TiAl (P4/mmm), L10 structure, in compression along [100], other stresses relaxed by DFT (PBEsol) (remark: not checked against measurements) => compressive σ_ideal (Cauchy stress, first peak) 10.1 GPa, compressive engineering strain at peak stress 14 %